formula	space group	theory	N(E<sub>F</sub>) with SOC [per eV per atom]
YAu	Cmcm	DFT (r2SCAN)	0.68
Sr<sub>2</sub>ScPd<sub>4</sub>Sn<sub>3</sub>	P-4m2	DFT (r2SCAN)	0.46